VN [P-6m2], dissolved Mn, rich limits set by the pure elements or spontaneous vacancies, ignoring other compounds
functional: RPBE on r2SCAN geometries
remark: not checked against measurements; this route is in doubt
Q_int (equilibrium, V-rich, from the most stable site): 7.20 eV
Q_int (equilibrium, N-rich, from the most stable site): 9.15 eV

titanium monosilicide (TiSi) [No. 62], Co dissolved, rich limits from the elemental reference phases or the onset of spontaneous vacancy formation, neglecting secondary compound phases
functional: r²SCAN
remark: not checked against measurements
Q_int (equilibrium, Ti-rich, from the most stable site): 3.88 eV
Q_int (equilibrium, Si-rich, from the most stable site): 2.54 eV